Calculations on Bi<sub>2</sub>Se<sub>3</sub>O<sub>10</sub>(110) surface in #15 (terminated by half a plane of O over O and Se) with r²SCAN yield an outer atoms move out from slab middle (O) of -0.66 Å.
With r²SCAN, we obtain for SmKF<sub>4</sub>(101) surface in #62 (terminated by F over half a plane of F, K, half a plane of F and Sm) an outer atoms move out from slab middle (F) of -0.17 Å.
Calculations on C<sub>6</sub>H<sub>8</sub>Ag<sub>2</sub>N<sub>4</sub>O<sub>6</sub>S(1-11) surface in #2 (terminated by Ag (out of AgC<sub>2</sub>HSO) over HN (out of HNO), O, CN, O (out of HNO), C<sub>2</sub>HSO (out of AgC<sub>2</sub>HSO) and 2 H) with r2SCAN+rVV10 yield an outer atoms move out from slab middle (Ag) of -0.40 Å.
Calculations on the (001) surface of Ag2Mo2O7 in P-1 (ending in Ag over O) with r²SCAN yield an outer atoms move out from slab middle (Ag) of -0.25 Å.
With r²SCAN, we obtain for AgNaF<sub>4</sub>(001) surface in #140 (terminated by half a plane of Na over 2 F) an outer atoms move out from slab middle (Na) of -0.45 Å.
With r²SCAN, we obtain for the (011) surface of CuRhSiS4 in Imma (ending in half a plane of Rh over Cu) an outer atoms move out from slab middle (Rh) of -0.16 Å.
Calculations on hexagonal yttrium oxysulfide(0001) surface in #164 (terminated by O over Y) with r²SCAN yield an outer atoms move out from slab middle (O) of 0.01 Å.
Calculations on the (10-11) surface of Ba3Ru2IrO9 in R-3m (ending in half a plane of BaO over Ba) with r²SCAN yield an outer atoms move out from slab middle (Ba) of -0.30 Å and an outer atoms move out from slab middle (O) of -0.21 Å.
With r²SCAN, we obtain for the (11-20) surface of Sr3EuRhO6 in R-3c (ending in 2 Sr over 2 O) an outer atoms move out from slab middle (Sr) of -0.22 Å.
Calculations on Hf<sub>2</sub>Sc<sub>3</sub>Si<sub>4</sub>(100) surface in #92 (terminated by 2 Si over Sc) with r²SCAN yield an outer atoms move out from slab middle (Si) of -0.09 Å.
With r²SCAN, we obtain for Ga<sub>2</sub>CuPtSr(100) surface in #129 (terminated by Ga2CuPtSr over Ga2CuPtSr) an outer atoms move out from slab middle (Sr) of -0.06 Å, an outer atoms move out from slab middle (Pt) of -0.12 Å and an outer atoms move out from slab middle (Cu) of -0.25 Å.
With r²SCAN, we obtain for Al<sub>3</sub>GaO<sub>6</sub>(10-14) surface in #148 (terminated by 4 O over GaAl<sub>3</sub>) an outer atoms move out from slab middle (O) of -0.04 Å.
Calculations on the (10-11) face of sudburyite (palladium antimonide) (terminated by half a plane of Pd over Sb) with r²SCAN yield an outer atoms move out from slab middle (Pd) of -1.08 Å.
Calculations on the (11-20) surface of LiSr3SbO6 in R-3c (ending in 2 Sr over 2 O) with r²SCAN yield an outer atoms move out from slab middle (Sr) of -0.19 Å.
With r²SCAN, we obtain for Mg<sub>6</sub>Si<sub>2</sub>N(111) surface in #225 (terminated by Mg<sub>3</sub>Si over N) an outer atoms move out from slab middle (Mg) of -0.07 Å and an outer atoms move out from slab middle (Si) of 0.06 Å.
With r²SCAN, we obtain for AlGaAu<sub>2</sub>Y(001) surface in #129 (terminated by half a plane of Au over Ga) an outer atoms move out from slab middle (Au) of -0.59 Å.
With r²SCAN, we obtain for SrBa<sub>2</sub>O<sub>3</sub>(010) surface in #70 (terminated by SrBa2O3 over SrBa2O3) an outer atoms move out from slab middle (O) of -0.14 Å, an outer atoms move out from slab middle (Ba) of 0.04 Å and an outer atoms move out from slab middle (Sr) of -0.15 Å.
With r2SCAN+U, we obtain for gamma-cobalt metavanadate(010) surface (terminated by O (out of 3 O) over 2 O (out of 3 O) and V) an outer atoms move out from slab middle (O) of 0.00 Å.
With r²SCAN, we obtain for hP12-tungsten diboride(10-10) surface (terminated by half a plane of B over W<sub>2</sub>B<sub>3</sub>) an outer atoms move out from slab middle (B) of -0.12 Å.
Calculations on H-type lanthanum disilicate(100) surface (terminated by O over Si, O, LaO, La, 6 O, LaSi, 2 Si and O) with r²SCAN yield an outer atoms move out from slab middle (O) of 0.58 Å.
With r2SCAN+rVV10, we obtain for Ga<sub>2</sub>SeS(0001) surface in #164 (terminated by S over Ga) an outer atoms move out from slab middle (S) of 0.00 Å.
With r2SCAN+rVV10, we obtain for La<sub>2</sub>CaSe<sub>3</sub>(10-12) surface in #164 (terminated by La2CaSe3 over La2CaSe3) an outer atoms move out from slab middle (La) of -0.15 Å and an outer atoms move out from slab middle (Ca) of -0.14 Å.
Calculations on Fe<sub>2</sub>MnCa<sub>3</sub>O<sub>8</sub>(100) surface in #4 (terminated by half a plane of O over O) with r2SCAN+U yield an outer atoms move out from slab middle (O) of -0.33 Å.
With r²SCAN, we obtain for MnLaSiN(001) surface in #129 (terminated by N over La) an outer atoms move out from slab middle (N) of -0.03 Å.